Simulation summary

triclinic Ba₂Ca₃Si₂N₆ (space group P1̄, No. 2)
functional: r²SCAN
bulk modulus B: 80 GPa

orthorhombic CsBaMnCrN₄ (space group Pbcm, No. 57)
functional: r²SCAN
bulk modulus B: 53 GPa

tetragonal ScZr₂Ga (space group P4/mmm, No. 123)
functional: r²SCAN
bulk modulus B: 86 GPa

monoclinic trilithium tantalate (space group C2/m, No. 12)
functional: r²SCAN
bulk modulus B: 97 GPa

PbFCl-type samarium oxide chloride
functional: r²SCAN
bulk modulus B: 86 GPa

TiVGaC (space group Pnma)
functional: r²SCAN
bulk modulus B: 171 GPa

rhombohedral FeIr(BO₃)₂ (space group R3̄, No. 148)
functional: r²SCAN+U
bulk modulus B: 217 GPa

cubic calcium scandium germanate (space group Ia3̄d, No. 230)
functional: r²SCAN
bulk modulus B: 131 GPa